{"formula": "PbO", "sg": "P4/nmm", "xc": "r2SCAN meta-GGA", "pressure dependence of the mean index of refraction d⟨n⟩/dP [10⁻³ per GPa]": 114.06, "largest longitudinal-mode acousto-optic figure of merit [10⁻¹⁵ s³/kg]": 647.69, "highest value of the Brillouin figure n⁷p²/(ρv) [10⁻⁹ m² s/kg]": 2345.1}